1T-TaS2 (P-3m1) by HSE06+D3(BJ) (remark: doubtful: it includes the strain energy of another functional's geometry) => relative energy vs. the P-6m2 polymorph 32.96 meV per atom
AgSrAs (P6_3/mmc) by rSCAN (remark: doubtful: it includes the strain energy of another functional's geometry) => relative energy vs. the P-6m2 polymorph -49.98 meV per atom
GaAuSc (P-62m) by TM (remark: doubtful: it includes the strain energy of another functional's geometry) => relative energy vs. the P-6m2 polymorph -8.66 meV per atom